formula, symmetry, system, functional, remark, result
Au2Sn3, R-3c, "(10-10) surface, 8.4 Å film", AM05, -, workfunction 4.06 eV
orthorhombic copper germanate, Pmma, "arsenic atom occupying a germanium lattice site, 1 in 8", r2SCAN+D3(BJ), not the ground state, ΔE_sub 2.24 eV
orthorhombic CrIn2SbO8, Cmmm, -, SCAN+rVV10, -, highest spin magnetic moment among all atomic sites 1.238 μB
(001) orthorhombic MnFe4 surface, Fmmm, 9.9 Å film, HSE06, -, calculated electronic band gap 0.00 eV
monoclinic Fe3PtNi8, P2/m, "neutral iron on the nickel site (site 4 of 5), 24-atom cell", PBEsol, -, mean outward relaxation of the nearest neighbours around the defect 0.004 angstrom; max. displacement of host atoms 0.011 angstrom
Cu4Si2Te5Se, P1, -, r²SCAN, -, atomic volume 25.1 Å^3/atom
(110) tetragonal FePd2Cu surface, P4/mmm, 7.7 Å film, optPBE-vdW, -, electronic density of states near the Fermi level (within about 0.2 eV) 0.768 states/eV per atom; highest spin magnetic moment among all atomic sites 3.115 μB
(100) tetragonal MgCoGe surface, P4/nmm, 17.3 Å film, SCAN+rVV10, doubtful: it includes the strain energy of another functional's geometry, surface energy γ 1.75 J m-2
(110) cubic Cs2RbAsF6 surface, Fm-3m, 13.3 Å film, optB88-vdW, -, calculated electronic band gap 3.81 eV
(110) tetragonal MgTaIr2 surface, P4/mmm, 8.5 Å film, LDA, -, workfunction 4.52 eV
triclinic GaAl2N2As, P1, "iron atom occupying a gallium lattice site (site 1 of 2), 1 in 8", r²SCAN, -, electronic density of states near the Fermi level (within about 0.4 eV) 0.067 states/eV per atom; spin polarization around the Fermi energy -11.87 %; net spin magnetisation per cell 3.666 μB; highest spin magnetic moment among all atomic sites 3.249 μB
Hf3GaN2, P63/mmc, "neutral C interstitial, 48-atom cell, from the pure elements", HSE06, doubtful: it includes the strain energy of another functional's geometry, E_form 2.38 eV
rhombohedral Y8GaGe3Te4, R-3m, "neutral yttrium monovacancy (next to 3 Ge and 3 Te), 32-atom cell", LDA, -, electronic density of states near the Fermi level (within about 0.4 eV) 0.582 states/eV per atom
K2NiF4-type Rb2NiF4, -, "neutral nickel monovacancy, 28-atom cell", PBEsol, -, mean outward relaxation of the nearest neighbours around the defect 0.312 angstrom; max. displacement of host atoms 0.450 angstrom
trigonal Hf2Ti2SSe7, P3m1, "neutral titanium on the hafnium site (next to 3 S and 3 Se), 36-atom cell", r2SCAN+D3(BJ), -, mean outward relaxation of the nearest neighbours around the defect -0.075 angstrom; max. displacement of host atoms 0.088 angstrom
Ta7NbC4, P3m1, "neutral Nb interstitial, 48-atom cell, from the pure elements", PET-OMat-S (machine-learned potential), -, E_form 8.05 eV
monoclinic Hf2WAlGa2, C2/m, -, PBEsol, -, bulk modulus K 156 GPa
tetragonal Rb3MgH5, I4/mcm, -, HSE06, -, calculated maximum gap around the Fermi energy 4.061 eV; calculated E_LUMO − E_HOMO 4.061 eV
rhombohedral Ba4PtO6, R-3c, "rhodium atom occupying a platinum lattice site, 1 in 4", PET-OMat-S (machine-learned potential), -, ΔE_sub -0.22 eV
(110) monoclinic Pd4AuSn surface, C2/m, 3.6 Å film, r2SCAN+D3(BJ)+SOC, -, calculated electronic band gap 0.00 eV
(110) orthorhombic CaBiO2I surface, Cmcm, 20.9 Å film, TM, -, valence band maximum below the vacuum level 5.41 eV
orthorhombic MgSnO2, Ama2, -, revTPSS, -, calculated maximum gap around the Fermi energy 2.246 eV; calculated E_LUMO − E_HOMO 2.246 eV
tetragonal Be2CuGaTe4, I-42m, "iodine atom occupying a tellurium lattice site, 1 in 16", r²SCAN, -, ΔE_sub 1.34 eV
orthorhombic TiW3N4, Imm2, "neutral nitrogen monovacancy (next to 2 Ti and 4 W), 32-atom cell", optB88-vdW, -, electronic density of states near the Fermi level (within about 0.4 eV) 0.380 states/eV per atom